wurtzite GaN with Ca on 25% of the cation sites and Hf on 25% of the cation sites, stress-free, one quasi-random Ga24Ca12Hf12N48 cell, lowest unconstrained path found for polarization reversal in 48 formula units by r²SCAN (remark: not checked against measurements) → energy barrier for polarization reversal 46.2 meV per formula unit